DFT results

[r2SCAN molecular dynamics] fluorinated monoclinic HfO2(-111), with 18.3 F per nm², recoil ejection of HfF from the surface, kick along the outward normal to the group HfF as a whole with ligands that it shared with its neighbours, which has 4 Hf-O, 3 Hf-F and 1 F-Hf bonds to the surface and whose Hf lies 2.72 Å below the highest atom, 1.31 nm² cell at 0 K, one trajectory after a recoil of 22.25 eV, the departing fragment being the kicked atoms with any ligands that hung on them, less any that have broken away (remark: may be off, as the trajectory didn't conserve energy well): kinetic energy of the departing fragment along the normal (at 96.21 fs) = 8.27 eV, kinetic energy of the departing fragment along the normal (at 115.67 fs) = 5.73 eV, kinetic energy of the departing fragment along the normal (at 138.61 fs) = 3.47 eV, kinetic energy of the departing fragment along the normal (at 165.76 fs) = 3.60 eV, kinetic energy of the departing fragment along the normal (at 195.29 fs) = 3.97 eV, kinetic energy of the departing fragment along the normal (at 220.39 fs) = 3.38 eV
[r2SCAN molecular dynamics] reconstructed OH-terminated amorphous InGaZnO4 after addition of HF at 3.4 per nm², recoil ejection of ZnF from the surface, outward-normal kick to the whole ZnF group incl. shared ligands, 3 Zn-O and 1 F-Zn bonds to the surface, Zn 1.29 Å below the highest atom, 1.16 nm² cell, 0 K, one trajectory, 8.927 eV recoil, departing fragment = kicked atoms plus ligands that stayed on them, minus any that broke away (remark: may be off, as the trajectory didn't conserve energy well; a learned potential made the glass): kinetic energy of the departing fragment along the normal (at 119.8 fs) = 1.01 eV, kinetic energy of the departing fragment along the normal (at 154.3 fs) = 0.45 eV, kinetic energy of the departing fragment along the normal (at 203.78 fs) = 0.26 eV